When hcp Ru asymmetric 64° GB (8 $\bar{9}$ 1 12)/(3 2 $\bar{5}$ $\bar{1}$8) with interstitial O (site 12 of 159, sorted from most to least stable with an ML potential, 0.8 solute atoms nm⁻²) is calculated with DFT (r2SCAN) (remark: the solute changed the boundary's structure), the shortest O–Ru interatomic distance is 1.98 Å, the net Bader charge of the O solute atom is -0.97 e and the O solute Voronoi volume is 11.4 Å3.